First-principles data

Task: estimate the harmonic transition-state theory on RPBE//rev-vdW-DF2 result for the reaction WOCl4* + H* → WOCl3* + HCl* on the W(110) surface (remark: the barrier may be far too high, as the path may not begin at the reactant's lowest pose; only an estimate, as no saddle converged).
Answer: log10(kf/s⁻¹) at 200 °C, per site at unit coverages -6.6, log10(kf/s⁻¹) at 300 °C, per site at unit coverages -2.8, log10(kf/s⁻¹) at 400 °C, per site at unit coverages -0.1 and log10 of the reverse rate constant in s⁻¹ at 300 °C, per site at unit coverages 2.6

Task: estimate the harmonic transition-state theory on RPBE//rev-vdW-DF2 result for the reaction cyclo[C(C(C)(CH2))CHCC(C)CHCH]* → CH2C(C)C(CHC)CHCHCC* on Ru(10-11).
Answer: log10(kf/s⁻¹) at 200 °C 8.6, log10(kf/s⁻¹) at 300 °C 9.4, log10(kf/s⁻¹) at 400 °C 10.0 and log10 kr (s⁻¹) for the reverse reaction at 300 °C 3.8

Q: What does harmonic transition-state theory on RPBE//rev-vdW-DF2 give for breakdown of CCHCH2CHCCCH2CO already adsorbed on iridium (111) into CH2CCCHCH2CHC* and CO*?
A: The log10(kf/s⁻¹) at 200 °C is 6.0, the log10(kf/s⁻¹) at 300 °C is 7.4, the log10(kf/s⁻¹) at 400 °C is 8.3 and the log10 of the reverse rate constant in s⁻¹ at 300 °C, per site at unit coverages is 1.0.

Task: estimate the harmonic transition-state theory on r²SCAN+rVV10//rev-vdW-DF2 result for breakdown of Rh(PF3)3 already adsorbed on rhodium (111) into Rh(PF3)2* and PF3* (remark: the same calculation in rev-vdW-DF2 missed its lab check on barriers; a bond is so stretched that an adsorbate may be little more than its pieces; the path may not begin at the reactant's pose; no saddle, as the path falls straight to the products; the slab's lower magnetic state isn't used).
Answer: log10(kf/s⁻¹) at 200 °C 11.0, log10(kf/s⁻¹) at 300 °C 11.3 and log10(kf/s⁻¹) at 400 °C 11.5

Q: What does harmonic transition-state theory on optB88-vdW//rev-vdW-DF2 give for the reaction Mo(NH)Br3* → MoNBr3* + H* on Mo/N-terminated β-Mo2N(001) (remark: the same calculation in rev-vdW-DF2 missed its lab check on barriers; the program warned about an electronic state)?
A: The log10(kf/s⁻¹) at 200 °C is 3.6, the log10(kf/s⁻¹) at 300 °C is 5.2 and the log10(kf/s⁻¹) at 400 °C is 6.4.

Q: What does harmonic transition-state theory on optB88-vdW//rev-vdW-DF2 give for the surface reaction CH3Cl(a) → CH3(a) + Cl(a) on the Si termination of hexagonal MoSi2(10-11) (remark: the same calculation in rev-vdW-DF2 missed its lab check on barriers)?
A: The log10(kf/s⁻¹) at 200 °C is 1.5, the log10(kf/s⁻¹) at 300 °C is 3.2, the log10(kf/s⁻¹) at 400 °C is 4.4, the log10 of the reverse rate constant in s⁻¹ at 300 °C, per site at unit coverages is -11.2 and the log10 of the fraction of gas-phase collisions with the surface that lead to reaction at 300 °C is -7.9.

Q: What does harmonic transition-state theory on optB88-vdW//rev-vdW-DF2 give for the reaction Sc(cyclo[CCHCHCHCH])(Cp)* → Sc(Cp)* + cyclo[CCHCHCHCH]* on Al/Sc-terminated Al3Sc(111) (remark: the same calculation in rev-vdW-DF2 missed its lab check on barriers; DFT didn't follow the whole path)?
A: The log10(kf/s⁻¹) at 200 °C is 1.7, the log10(kf/s⁻¹) at 300 °C is 3.7, the log10(kf/s⁻¹) at 400 °C is 5.0 and the log10 of the reverse rate constant in s⁻¹ at 300 °C, per site at unit coverages is 7.6.

Q: What does harmonic transition-state theory on optB88-vdW//rev-vdW-DF2 give for the reaction of adsorbed TiF4 with adsorbed H to give adsorbed TiF3 and adsorbed HF on Al-terminated γ-TiAl(110) (remark: the same calculation in rev-vdW-DF2 missed its lab check on barriers)?
A: The log10(kf/s⁻¹) at 200 °C, per site at unit coverages is -15.2, the log10(kf/s⁻¹) at 300 °C, per site at unit coverages is -10.1, the log10(kf/s⁻¹) at 400 °C, per site at unit coverages is -6.5 and the log10 of the reverse rate constant in s⁻¹ at 300 °C, per site at unit coverages is 11.5.

Task: estimate the harmonic transition-state theory on RPBE//rev-vdW-DF2 result for C2H5(ads) → CH3(ads) + CH2(ads) on ScSi(010) (Sc/Si termination, cell axes c < a < b).
Answer: log10(kf/s⁻¹) at 200 °C -7.2, log10(kf/s⁻¹) at 300 °C -3.5 and log10(kf/s⁻¹) at 400 °C -0.9

Task: estimate the harmonic transition-state theory on optB88-vdW//rev-vdW-DF2 result for the H-transfer step from adsorbed CH3C(CH)CH2 to the Mo(110) surface, CH3C(CH)CH2* → CH3C(CH)CH* + H* (remark: the same calculation in rev-vdW-DF2 missed its lab check on barriers).
Answer: log10(kf/s⁻¹) at 200 °C 10.0, log10(kf/s⁻¹) at 300 °C 10.6, log10(kf/s⁻¹) at 400 °C 11.1 and log10 of the reverse rate constant in s⁻¹ at 300 °C, per site at unit coverages 5.5

Task: estimate the harmonic transition-state theory on RPBE//rev-vdW-DF2 result for the reaction AlCl2I* → AlClI* + Cl* on Al-terminated Al3Ta(110).
Answer: log10(kf/s⁻¹) at 200 °C 9.2, log10(kf/s⁻¹) at 300 °C 9.9, log10(kf/s⁻¹) at 400 °C 10.4, log10 of the reverse rate constant in s⁻¹ at 300 °C, per site at unit coverages 12.2 and log10 of the fraction of gas-phase collisions with the surface that lead to reaction at 300 °C 0.0

Task: estimate the harmonic transition-state theory on r²SCAN+rVV10//rev-vdW-DF2 result for the reaction Al(iPr-amd)(CH3)2* → Al(CH3)2* + iPr-amd* on Cu(111) (iPr-amd: N,N'-diisopropylacetamidinate) (remark: the same calculation in rev-vdW-DF2 missed its lab check on barriers).
Answer: log10(kf/s⁻¹) at 200 °C 4.1, log10(kf/s⁻¹) at 300 °C 5.3, log10(kf/s⁻¹) at 400 °C 6.2, log10 of the reverse rate constant in s⁻¹ at 300 °C, per site at unit coverages 9.2 and log10 of the fraction of gas-phase collisions with the surface that lead to reaction at 300 °C -2.7

Q: What does harmonic transition-state theory on RPBE//rev-vdW-DF2 give for dissociation of adsorbed SiF2I into adsorbed SiF2 and an adsorbed I atom on Si-terminated PtSi(011) (axes b < a < c)?
A: The log10(kf/s⁻¹) at 200 °C is 8.4, the log10(kf/s⁻¹) at 300 °C is 9.2, the log10(kf/s⁻¹) at 400 °C is 9.7 and the log10 of the reverse rate constant in s⁻¹ at 300 °C, per site at unit coverages is 6.8.

Q: What does harmonic transition-state theory on optB88-vdW//rev-vdW-DF2 give for the reaction SiBr3CH3* → SiBr3* + CH3* on Si-terminated tetragonal WSi2(112) (remark: the same calculation in rev-vdW-DF2 missed its lab check on barriers)?
A: The log10(kf/s⁻¹) at 200 °C is -2.3, the log10(kf/s⁻¹) at 300 °C is 0.4, the log10(kf/s⁻¹) at 400 °C is 2.4, the log10 of the reverse rate constant in s⁻¹ at 300 °C, per site at unit coverages is -10.8 and the log10 of the fraction of gas-phase collisions with the surface that lead to reaction at 300 °C is -11.3.

Task: estimate the harmonic transition-state theory on optB88-vdW//rev-vdW-DF2 result for the reaction Ni(iPr-amd)2* → Ni(CH3CH(CH2)NC(CH3)NCH(CH3)CH3)(iPr-amd)* + H* on Al/Ni-terminated NiAl(110) precovered with 21.9 Ni per nm² (1.64 nm² cell, iPr-amd: N,N'-diisopropylacetamidinate) (remark: the same calculation in rev-vdW-DF2 missed its lab check on clean surfaces' barriers; the barrier may be far too high, as the path may not begin at the reactant's lowest pose; may be too fast, as any rise to the separated fragments isn't counted).
Answer: log10(kf/s⁻¹) at 200 °C 3.1, log10(kf/s⁻¹) at 300 °C 4.6, log10(kf/s⁻¹) at 400 °C 5.7 and log10 of the fraction of gas-phase collisions with the surface that lead to reaction at 300 °C 0.0

Task: estimate the harmonic transition-state theory on optB88-vdW//rev-vdW-DF2 result for AlH(CH3)2Cl* dissociation to AlH(CH3)Cl* + CH3* on Al3Ti(110)-Al (remark: the same calculation in rev-vdW-DF2 missed its lab check on barriers; the saddle is mainly another motion than the bond's breaking).
Answer: log10(kf/s⁻¹) at 200 °C 9.4, log10(kf/s⁻¹) at 300 °C 9.9, log10(kf/s⁻¹) at 400 °C 10.3 and log10 of the reverse rate constant in s⁻¹ at 300 °C, per site at unit coverages 7.9

Q: What does harmonic transition-state theory on r²SCAN+rVV10//rev-vdW-DF2 give for dissociation of adsorbed TaBr4 into TaBr3* and Br* on Si-terminated TaSi2(10-12) (remark: the same calculation in rev-vdW-DF2 missed its lab check on barriers)?
A: The log10(kf/s⁻¹) at 200 °C is 12.0, the log10(kf/s⁻¹) at 300 °C is 12.1 and the log10(kf/s⁻¹) at 400 °C is 12.1.

Q: What does harmonic transition-state theory on r²SCAN+rVV10//rev-vdW-DF2 give for the reaction Co(NO)* → Co* + NO* on Co/Si-terminated CoSi(100) precovered with 15.4 Si per nm² (1.17 nm² cell) (remark: the same calculation in rev-vdW-DF2 missed its lab check on clean surfaces' barriers; the surface itself rearranges; the energy of spin polarization is rev-vdW-DF2's; the program warned about an electronic state; the layer rearranges into a higher form than its reference, and a lower one may exist; the slab's lower magnetic state isn't used)?
A: The log10(kf/s⁻¹) at 200 °C is 3.9, the log10(kf/s⁻¹) at 300 °C is 5.6 and the log10(kf/s⁻¹) at 400 °C is 6.7.

Task: estimate the harmonic transition-state theory on optB88-vdW//rev-vdW-DF2 result for C2H2* → 2 CH* on Al/Co-terminated CoAl(110) (remark: the same calculation in rev-vdW-DF2 missed its lab check on barriers).
Answer: log10(kf/s⁻¹) at 200 °C -3.2, log10(kf/s⁻¹) at 300 °C -0.4, log10(kf/s⁻¹) at 400 °C 1.7, log10 of the reverse rate constant in s⁻¹ at 300 °C, per site at unit coverages 1.6 and log10 of the fraction of gas-phase collisions with the surface that lead to reaction at 300 °C 0.0

Q: What does harmonic transition-state theory on optB88-vdW//rev-vdW-DF2 give for the fragmentation CHNH2(a) → NH2(a) + CH(a) on (210)-oriented TiSi with silicon termination (axis convention b < c < a) (remark: the same calculation in rev-vdW-DF2 missed its lab check on barriers)?
A: The log10(kf/s⁻¹) at 200 °C is 3.4, the log10(kf/s⁻¹) at 300 °C is 5.2, the log10(kf/s⁻¹) at 400 °C is 6.5 and the log10 of the reverse rate constant in s⁻¹ at 300 °C, per site at unit coverages is 2.7.

Task: estimate the harmonic transition-state theory on optB88-vdW//rev-vdW-DF2 result for the reaction CH3CH2CH2C* → CH3CH2CHC* + H* on Al-terminated θ-CuAl2(001) (remark: the same calculation in rev-vdW-DF2 missed its lab check on barriers; the surface itself rearranges).
Answer: log10(kf/s⁻¹) at 200 °C 2.7, log10(kf/s⁻¹) at 300 °C 4.6, log10(kf/s⁻¹) at 400 °C 5.9 and log10 of the reverse rate constant in s⁻¹ at 300 °C, per site at unit coverages 8.1

Q: What does harmonic transition-state theory on r²SCAN+rVV10//rev-vdW-DF2 give for CHCHCHCC* dissociation to CHCHCH* + C2* on CoSi2(111)-Si (remark: the same calculation in rev-vdW-DF2 missed its lab check on barriers)?
A: The log10(kf/s⁻¹) at 200 °C is 0.3, the log10(kf/s⁻¹) at 300 °C is 2.6, the log10(kf/s⁻¹) at 400 °C is 4.1 and the log10 of the reverse rate constant in s⁻¹ at 300 °C, per site at unit coverages is 6.0.

Task: estimate the harmonic transition-state theory on RPBE//rev-vdW-DF2 result for the reaction C2H2* → CHC* + H* on Si-terminated Mo3Si(110).
Answer: log10(kf/s⁻¹) at 200 °C 3.5, log10(kf/s⁻¹) at 300 °C 5.2, log10(kf/s⁻¹) at 400 °C 6.3, log10 of the reverse rate constant in s⁻¹ at 300 °C, per site at unit coverages 11.1 and log10 of the fraction of gas-phase collisions with the surface that lead to reaction at 300 °C 0.0

Q: What does harmonic transition-state theory on r²SCAN+rVV10//rev-vdW-DF2 give for the reaction Ti(CH3NCH2)(N(CH3)2)Cl2* → Ti(N(CH3)2)Cl2* + CH3NCH2* on Si/Ti-terminated C54-TiSi2(131) (axes a < b < c) (remark: the same calculation in rev-vdW-DF2 missed its lab check on barriers)?
A: The log10(kf/s⁻¹) at 200 °C is 9.8, the log10(kf/s⁻¹) at 300 °C is 10.3, the log10(kf/s⁻¹) at 400 °C is 10.7 and the log10 of the reverse rate constant in s⁻¹ at 300 °C, per site at unit coverages is 2.4.